First-principles data

| Crystal | Space group | Theory | Remark | Result |
|---|---|---|---|---|
| Sn5Te6 | C2/m | DFT-r2SCAN | - | net moment 0.0 μB per atom |
| YCoAl2 | Cmcm | DFT-PBEsol | - | volume 17 Å³ per atom |
| Ti8ON7 | Fm-3m | r²SCAN+DMFT at 600 K with no U on the anions, paramagnetic, from the conductivity under 0.5 eV | - | plasma energy of the conductivity under 0.5 eV by DMFT 5.29 eV |
| Rb2LiNbSe4 | Fddd | r²SCAN+rVV10 with independent particles and HSE06's gap | - | spread of the onset of absorption between polarisations 0.40 eV; electronic permittivity by independent particles 4.81; limiting solar efficiency of a film 500 nm thick 7.4 %; absorption coefficient at 589 nm 0.00 per μm |
| gadolinium aluminum garnet (Gd3Al5O12) | - | HSE06, on the structure from r²SCAN | - | electronic permittivity in HSE06 3.39 |
| YSI | Pmmn | DFT-HSE06 | - | calculated band gap 3.5 eV |
| Cu2InAlS4 | I-4 | DFT-HSE06 | - | energy of formation -0.8 eV per atom |
| Bi3Te4 | R-3m | r²SCAN with the coupling to phonons | - | Sommerfeld coefficient γ in r2SCAN 18.35 mJ/(mol K²) |
| PbNd2Si2Se8 | C2/c | DFT-HSE06 | 4f levels left out | calculated least direct gap 2.64 eV; calculated band gap with spin-orbit coupling 2.38 eV |
| sodium niobate (NaNbO3) | R-3c | B3LYP | - | net moment 0.0 μB per atom |
| Tl3AgTe2 (010) surface | P2_1/c | r²SCAN+rVV10 | - | surface energy 0.3 J/m² |
| CaCo2Si2 | I4/mmm | DFT-PBEsol | - | resistivity at 300 K of a square wire 8 nm wide 21.1 μΩ cm |
| silver (Ag) | Fm-3m | DFT-r2SCAN | - | resistivity at 300 K of a square wire 8 nm wide in r2SCAN, with any correction for spin-orbit coupling 13.4 μΩ cm; Drude lifetime of the electrons at 300 K in r2SCAN, with any correction for spin-orbit coupling 31.5 fs; phonon-limited resistivity at 77 K by Ziman's formula in r2SCAN, with any correction for spin-orbit coupling 0.34 μΩ cm; plasma energy in r2SCAN, with any correction for spin-orbit coupling 9.33 eV; rise of the phonon-limited resistivity with temperature at 300 K in r2SCAN, with any correction for spin-orbit coupling 0.348 % per K; ratio of the highest to the lowest resistivity by direction in r2SCAN, with any correction for spin-orbit coupling 1.00 |
| SrYCuTe3 (011) surface | Cmcm | r²SCAN+rVV10 | - | ionization potential 4.9 eV |
| Sn5Se7 | C2/m | r²SCAN+rVV10 | - | calculated band gap 0.0 eV |
| ilmenite-type CuVO3 | R-3 | strained cells' stresses (r²SCAN) | - | longitudinal modulus, as AMSET was given it 218 GPa |
| Sc4In2O | I4/mmm | DFT-r2SCAN | - | bulk modulus 83 GPa |
| Rb2Ba(CO3)2 | R-3m | DFT-r2SCAN | - | bulk modulus 41 GPa |
| BiScO4 | P2/c | DD-r²SCANH with spin-orbit coupling | - | calculated band gap 3.1 eV |
| perovskite TlCrO3 | - | r²SCAN+U with the gap of HSE06, with independent particles | - | film's extinction coefficient k at 193 nm 1.23; film's refractive index n at 193 nm 2.27 |
| Sr2Ho3Se6 (131) surface | C2/m | r²SCAN+rVV10 | - | surface energy 0.6 J/m² |
| NdMnO4 | I4_1/amd | r²SCAN+U | - | free path beyond which half of the heat is carried at 300 K by the Boltzmann equation in r2SCAN+U 48.8 nm; share of the heat-carrying phonons' scattering that is by four-phonon collisions at 300 K by the Boltzmann equation in r2SCAN+U 8.0 % |
| ZrGa2 | Cmmm | DFT-r2SCAN | - | net moment 0.0 μB per atom |
| KPd2Pb2 (100) surface | C2/m | DFT-r2SCAN | - | work function 2.3 eV |